Calculations on FeSrBaO4 (Cmcm, no. 63) with r2SCAN+U yield a calculated energy gap of 0.00 eV.

With r2SCAN with spin–orbit coupling, we obtain for GaFeIr2 (Fm-3m, no. 225) a spin contribution to the magnetization of 0.97 T.

With r2SCAN+rVV10, we obtain for CoTb7I12 (R-3, no. 148) an electron band mass of 2.50 m₀.

Calculations on Ga3Au5Y2 (Cmc21, no. 36) with r2SCAN meta-GGA yield an average atomic basin volume of yttrium from Bader analysis of 15.2 Å³, an average atomic basin volume of gold from Bader analysis of 23.6 Å³ and an average atomic basin volume of gallium from Bader analysis of 14.8 Å³.